With r²SCAN on HSE06 geometries, we obtain for fluorine at an interstitial site paired with fluorine at an interstitial site (F_i–F_i) in GaN (charge -1, spin 1/2, about Cs symmetry, nucleus: Ga with 4 N at 1.96 to 1.97 Å, 1.96 Å from the atom with the most spin) (remark: the isotropic part lacks core polarization; in a test radical the isotropic part was over 25% off the all-electron value) an isotropic hf interaction constant a of ⁶⁹Ga of -53.3 MHz and an anisotropic part (A∥ − a_iso)/2 of the ⁶⁹Ga hyperfine interaction of 0.93 MHz.